Computed values

ωB97M-V//ωB97X-D3(BJ) predicts that the gas-phase dissociation AlMe(vinyl)⁺ → Al(vinyl)⁺ + CH3 (remark: not checked against measurements) has a dissociation energy D_0 of 3.50 eV.

harmonic transition-state theory on RPBE//rev-vdW-DF2 predicts that SiH₂Br* → SiHBr* + H* on Mo(321) (remark: the saddle has no imaginary mode on a rigid slab) has a log10 k_fwd (s⁻¹) at 200 °C of 12.4, a log10 k_fwd (s⁻¹) at 300 °C of 12.4, a log10 k_fwd (s⁻¹) at 400 °C of 12.4 and a log10 of the backward rate constant in site⁻¹ s⁻¹ at 300 °C and unit coverages of 5.3.

RPBE//rev-vdW-DF2 predicts that surface-bound SiH₃F on silicon-terminated TaSi₂(101̄2) (remark: the same calculation in rev-vdW-DF2 missed its lab check; some starts fell apart, so it may be short-lived) has an adsorbate binding energy (negative = attractive) of -0.32 eV and a formation energy relative to HF(g), SiH₄(g) and H₂(g) of -1.30 eV.

ωB97M-V//ωB97X-D3(BJ) predicts that gaseous SiEt(OMe)3 (name: ethyltrimethoxysilane) has an E(cation, optimized) − E(cation, neutral geometry) of -0.99 eV.